Simulation summary

[HSE06 hybrid DFT] Mg5S6Sc [C2/m]: calculated minimum direct band gap = 0.95 eV
[r2SCAN meta-GGA] CrSi4Ta [C2/m]: real dielectric function ε1(633 nm) = 20, Im(ε) at 633 nm = 16